At the HSE06 level, the V_SiH complex close to the SiO2-on-polar-4H-SiC interface (distance from interface 1 0.7 Å, within 4H-SiC, (0001) Si-face in contact with SiO2) (remark: one site in one model; the defect moves or rebonds away from this site; includes a wider rearrangement of the stack; the passivant doesn't stay bonded at the defect; its depth differs with its charge; not checked against measurements) shows an energy gained by moving H from an interstitial site 7.0 Å into 4H-SiC to the bound site, E_F at the valence-band edge of 4H-SiC of 1.28 eV.